First-principles data

At the r2SCAN level, Ba2HfRuO6 (space group Fm-3m) (-0.75% uniaxial strain along [001]) shows a volume per atom of 13.5 Å³/atom.

At the PBEsol level, Mo6CoAg (space group Pm-3) (-0.8% biaxial strain in the (001) plane) shows an electronic density of states near the Fermi level (within about 0.2 eV) of 1.139 states/eV per atom, a degree of spin polarisation around E_F of -20.02 %, a largest atomic spin magnetic moment of 0.723 μB, a strain energy of 3.057 meV per atom and a half-trace of the in-plane stress tensor (compression negative) of -4.171 GPa.

According to PBEsol, AlCHfTa (space group P-3m1) has a ΔE_f of -0.65 eV/atom.

According to PBE+D3(BJ), Au4Si3 (space group R-3m) has a volume per atom of 17.4 Å³/atom.